Simulation summary

crystal	space group	system	functional	formation energy [eV/atom]	lab value
GeTe2	P4_2/nmc	NSP calculation	r2SCAN+D4	0.0	-
Ca2PbSnTe4	P4/mmm	-	r2SCAN+rVV10	-1.1	-
ThPaSe4	P2/m	NSP calculation	r2SCAN+D4	-1.7	-
BiO2	P2_1	-	r²SCAN	-1.0	-
rhombohedral C60 polymer (C)	R-3m	-	r2SCAN+rVV10	0.4	C (diamond, Fd-3m): formation enthalpy = 1.9 kJ/mol (from graphite)
K23In(CN2)12	Cm	-	B3LYP	-0.5	-
NaNi2AlO6	C2/m	-	r²SCAN	-1.7	-
Be2GeSiBN5	C2	-	r²SCAN	-1.0	-
NaZr8TaC8Sb2	R-3m	-	r²SCAN	-0.9	-
Ca15AgGe16N32	I-4	-	r²SCAN	-0.7	-
Ho3Er3Ta4B20	P6/mmm	-	r2SCAN+rVV10	-0.8	-
EuTa7O19	P6322	-	r²SCAN	-3.1	-
Hf2Hg2B3	P-3m1	-	r²SCAN	-0.7	-
RuSi31	I-43m	-	r²SCAN	0.0	-
Rb16PbTi15O40	Cm	-	r2SCAN+U	-2.8	-
Nb3S4	P-1	-	r2SCAN+rVV10	-1.3	-
InAlTiGeO6	C2	-	r²SCAN	-2.4	-
TiAs2	Pnma	-	r²SCAN	-0.7	-
WFePt2	Pmmn	-	r²SCAN	-0.3	-
W2Ni9Pt	I4/mmm	-	r²SCAN	-0.1	-
MoC	Immm	-	r²SCAN	0.0	MoC (phase not stated): formation enthalpy = -8.368 kJ/mol (298 K)
Sc4Ni5Si	P4/m	-	r²SCAN	-0.5	-
Ce2Ir3Al9	Cmcm	-	r²SCAN	-0.9	-
Sc2Hf3Ge4	Pnma	-	r²SCAN	-0.8	-
BaLaPd4GeSi3	P4/nmm	-	r²SCAN	-0.8	-
CuIn4Nb5O20	P-1	-	r²SCAN	-2.4	-
WPt3	C2/m	-	r²SCAN	-0.3	-
LaRuIrSi2	P4/nmm	-	r²SCAN	-1.0	-
CaLa23V7BO48	Pm	-	HSE	-3.3	-
KBiO2	C2/c	-	r²SCAN	-1.5	-
Li6InN3	P-1	-	r2SCANh	-0.3	-
NbPd3Te	Pmmm	-	r²SCAN	-0.4	-